DFT-r2SCAN gives an O atom (bonded to 3 Ga; 2.69 Å from the defect) at interstitial H (charge +1; as a hydroxyl; nearest metals Ga at 2.4 Å, In at 2.7 Å, Ga at 3.0 Å, Zn at 3.1 Å and Ga at 3.4 Å) in amorphous 1:4:1 indium-gallium-zinc oxide (remark: not checked against measurements; a learned potential made the glass; without the cell's charged background, about 0.2 eV higher per unit of positive charge; with the core hole its sign may differ) an O 1s binding energy shift in the initial-state approximation, relative to the O mean in the pristine film of -0.23 eV and an O 1s binding energy shift without final-state effects, relative to the same atom in the absence of the defect of 0.12 eV.

DFT-r2SCAN gives an O atom (bonded to 2 In and 1 Ga; 2.49 Å from the defect) at an O vacancy (charge +2; the missing O was bonded to 1 In and 2 Ga; nearest metals Ga at 2.0 Å, In at 2.1 Å, In at 2.8 Å, Ga at 3.0 Å and Ga at 3.1 Å) in a-InGaZnO₄ (cooling rate 270 K/ps) (remark: not checked against measurements; a learned potential made the glass; without the cell's charged background, about 0.2 eV higher per unit of positive charge; with the core hole its sign may differ) an O 1s binding energy shift in the initial-state approximation, relative to the O mean in the pristine film of 0.24 eV and an O 1s binding energy shift without final-state effects, relative to the same atom in the absence of the defect of 0.30 eV.

DFT-r2SCAN gives an O atom (neighbours Ga at 1.88 Å (which has 4 O), In at 2.13 Å (5 O), In at 2.23 Å (5 O), In at 2.53 Å (6 O); 1.82 Å from the defect) at an O vacancy (charge +2; the missing O was bonded to 1 In and 2 Ga; nearest metals Ga at 2.1 Å, Ga at 2.2 Å, In at 2.3 Å, Ga at 3.2 Å and In at 3.5 Å) in amorphous indium-gallium oxide (2:1 In:Ga) (remark: not checked against measurements; a learned potential made the glass; without the cell's charged background, about 0.2 eV higher per unit of positive charge; with the core hole its sign may differ) an O 1s binding energy shift in the initial-state approximation, relative to the O mean in the pristine film of 0.50 eV and an O 1s binding energy shift without final-state effects, relative to the same atom in the absence of the defect of 0.97 eV.

DFT-r2SCAN predicts that an O atom (bonded to 1 Ga and 2 Zn; 2.83 Å from the defect) at an O vacancy with one H 2.1 Å away (charge +1; as H on metal; the missing O was bonded to 3 Ga; the metals nearest to the vacant site are Ga at 1.9 Å, Ga at 2.2 Å, Ga at 2.4 Å, Zn at 2.6 Å and Zn at 2.7 Å) in amorphous gallium-zinc oxide (1:2 Ga:Zn) (remark: not checked against measurements; a learned potential made the glass; without the cell's charged background, about 0.2 eV higher per unit of positive charge; with the core hole its sign may differ) has an O 1s binding energy shift in the initial-state approximation, relative to the O mean in the pristine film of -0.23 eV and an O 1s binding energy shift without final-state effects, relative to the same atom in the absence of the defect of 0.47 eV.

DFT-r2SCAN predicts that an O atom (bonded to 4 Ga; to 3 Ga without the defect; 3.55 Å from the defect) at interstitial H (charge -1; as a hydroxyl; nearest metals Ga at 2.4 Å, Ga at 2.6 Å, Ga at 2.7 Å, Ga at 2.7 Å and Ga at 2.8 Å) in amorphous indium-gallium oxide (1:5 In:Ga) (remark: not checked against measurements; a learned potential made the glass; metals trap two of the electrons, and in HSE06 such forms are almost never as stable as charge +1; without the cell's charged background, about 0.2 eV higher per unit of positive charge; with the core hole its sign may differ) has an O 1s binding energy shift in the initial-state approximation, relative to the O mean in the pristine film of 0.77 eV and an O 1s binding energy shift without final-state effects, relative to the same atom in the absence of the defect of 0.77 eV.

DFT-r2SCAN gives an O atom (bonded to 4 Zn; 2.84 Å from the defect) at an O vacancy with one H 2.2 Å away (charge -1; as H on metal; the missing O was bonded to 1 In and 3 Zn; the metals nearest to the vacant site are Zn at 1.6 Å, In at 1.9 Å, Zn at 2.1 Å, Zn at 2.2 Å and Zn at 3.2 Å) in amorphous indium-zinc oxide (1:3 In:Zn) (remark: not checked against measurements; a learned potential made the glass; the structure isn't a minimum in HSE06; it may ionize in a larger cell; metals trap two of the electrons, and in HSE06 such forms are almost never as stable as charge +1; without the cell's charged background, about 0.2 eV higher per unit of positive charge; with the core hole its sign may differ) an O 1s binding energy shift in the initial-state approximation, relative to the O mean in the pristine film of -0.64 eV and an O 1s binding energy shift without final-state effects, relative to the same atom in the absence of the defect of -0.17 eV.

DFT-r2SCAN predicts that an O atom (bonded to 2 In and 1 Ga; 3.43 Å from the defect) at an O vacancy holding one H (charge -1; as H on metal; the missing O was bonded to 2 In and 1 Ga; nearest metals Ga at 1.9 Å, In at 2.3 Å, In at 2.3 Å, In at 3.3 Å and In at 3.5 Å) in amorphous 3:2:1 indium-gallium-zinc oxide (remark: not checked against measurements; a learned potential made the glass; it may ionize in a larger cell; metals trap two of the electrons, and in HSE06 such forms are almost never as stable as charge +1; without the cell's charged background, about 0.2 eV higher per unit of positive charge; with the core hole its sign may differ) has an O 1s binding energy shift in the initial-state approximation, relative to the O mean in the pristine film of -0.30 eV and an O 1s binding energy shift without final-state effects, relative to the same atom in the absence of the defect of 0.10 eV.

DFT-r2SCAN predicts that an O atom (bonded to 2 Ga and 1 Zn; 3.07 Å from the defect) at interstitial H (charge -1; as a hydroxyl; nearest metals Ga at 2.2 Å, Ga at 2.2 Å, Zn at 2.4 Å, Ga at 2.9 Å and Ga at 3.1 Å) in amorphous Ga-Zn oxide (Ga:Zn = 2:1) (remark: not checked against measurements; a learned potential made the glass; metals trap two of the electrons; without the cell's charged background, about 0.2 eV higher per unit of positive charge; with the core hole its sign may differ) has an O 1s binding energy shift in the initial-state approximation, relative to the O mean in the pristine film of 0.42 eV and an O 1s binding energy shift without final-state effects, relative to the same atom in the absence of the defect of 0.17 eV.

DFT-r2SCAN gives an O atom (bonded to 2 Ga and 1 Zn; to 3 Ga and 1 Zn without the defect; 2.84 Å from the defect) at interstitial H (charge -1; as a hydroxyl; nearest metals Ga at 2.5 Å, Zn at 2.6 Å, Zn at 2.7 Å, Ga at 2.7 Å and Ga at 3.6 Å) in amorphous gallium-zinc oxide (1:1 Ga:Zn) (remark: not checked against measurements; a learned potential made the glass; metals trap two of the electrons; includes a lasting rearrangement of the glass; without the cell's charged background, about 0.2 eV higher per unit of positive charge; with the core hole its sign may differ) an O 1s binding energy shift in the initial-state approximation, relative to the O mean in the pristine film of 0.22 eV and an O 1s binding energy shift without final-state effects, relative to the same atom in the absence of the defect of 0.37 eV.

DFT-r2SCAN gives an O atom (bonded to 1 Ga and 3 Zn; 2.86 Å from the defect) at an O vacancy holding one H (charge +1; as H on metal; the missing O was bonded to 4 Zn; nearest metals Zn at 1.8 Å, Zn at 1.9 Å, Zn at 2.6 Å, Zn at 2.7 Å and Zn at 3.1 Å) in amorphous gallium-zinc oxide (1:5 Ga:Zn) (remark: not checked against measurements; a learned potential made the glass; without the cell's charged background, about 0.2 eV higher per unit of positive charge; with the core hole its sign may differ) an O 1s binding energy shift in the initial-state approximation, relative to the O mean in the pristine film of 0.18 eV and an O 1s binding energy shift without final-state effects, relative to the same atom in the absence of the defect of 0.16 eV.

DFT-r2SCAN gives an O atom (bonded to 1 Ga and 3 Zn; 3.01 Å from the defect) at an O vacancy (charge +2; the missing O was bonded to 2 Ga and 1 Zn; nearest metals Zn at 2.6 Å, Ga at 2.9 Å, Ga at 3.0 Å, Zn at 3.1 Å and Zn at 3.2 Å) in amorphous In-Ga-Zn oxide (In:Ga:Zn = 1:1:2) (remark: not checked against measurements; a learned potential made the glass; includes a lasting rearrangement of the glass; without the cell's charged background, about 0.2 eV higher per unit of positive charge; with the core hole its sign may differ) an O 1s binding energy shift in the initial-state approximation, relative to the O mean in the pristine film of 0.98 eV and an O 1s binding energy shift without final-state effects, relative to the same atom in the absence of the defect of 0.41 eV.

DFT-r2SCAN predicts that an O atom (bonded to 2 In and 2 Ga; to 1 In and 2 Ga without the defect; 2.47 Å from the defect) at interstitial H (charge -1; as H on metal; nearest metals Ga at 1.7 Å, In at 2.0 Å, Ga at 2.6 Å, In at 3.6 Å and Ga at 3.7 Å) in amorphous indium-gallium oxide (3:1 In:Ga) (remark: not checked against measurements; a learned potential made the glass; usually not the lowest form at this charge; without the cell's charged background, about 0.2 eV higher per unit of positive charge; with the core hole its sign may differ) has an O 1s binding energy shift in the initial-state approximation, relative to the O mean in the pristine film of 0.19 eV and an O 1s binding energy shift without final-state effects, relative to the same atom in the absence of the defect of -0.24 eV.

DFT-r2SCAN predicts that an O atom (bonded to 2 Ga and 1 Zn; 3.08 Å from the defect) at an O vacancy holding two H (charge 0; as two H on metals; the missing O was bonded to 3 Ga; nearest metals Ga at 1.7 Å, Ga at 1.9 Å, Ga at 2.1 Å, Zn at 2.9 Å and Ga at 3.0 Å) in amorphous gallium-zinc oxide (5:1 Ga:Zn) (remark: not checked against measurements; a learned potential made the glass; with the core hole its sign may differ) has an O 1s binding energy shift in the initial-state approximation, relative to the O mean in the pristine film of 0.37 eV and an O 1s binding energy shift without final-state effects, relative to the same atom in the absence of the defect of 0.02 eV.

DFT-r2SCAN gives an O atom (of a hydroxyl; neighbours Ga at 1.94 Å (which has 5 O), Zn at 2.04 Å (6 O); H at 0.981 Å; 0.98 Å from the defect) at interstitial H (charge -1; as a hydroxyl; nearest metals Ga at 2.4 Å, Zn at 2.6 Å, In at 2.8 Å, Ga at 3.0 Å and Ga at 3.1 Å) in amorphous 2:3:1 indium-gallium-zinc oxide (remark: not checked against measurements; a learned potential made the glass; metals trap two of the electrons, and in HSE06 such forms are almost never as stable as charge +1; includes a lasting rearrangement of the glass; without the cell's charged background, about 0.2 eV higher per unit of positive charge; with the core hole its sign may differ) an O 1s binding energy shift in the initial-state approximation, relative to the O mean in the pristine film of 0.04 eV and an O 1s binding energy shift without final-state effects, relative to the same atom in the absence of the defect of 0.61 eV.